Simulation summary

formula & symmetry & system & method & calculated band gap [eV] \\
\hline
CaZn2O3 & P3m1, #156 & at 3 GPa & GW (G0W0 from PBE) & 2.40 \\